Calculated properties

At the LDA level, the neutral V(Al) defect (site 1 of 2) in ordered In0.5Ga0.5AlO3 (R3, no. 146) (40 atoms/cell) shows a net spin magnetisation per cell of 3 μ_B and a maximum spin magnetic moment on a single atom of 0.495 μ_B.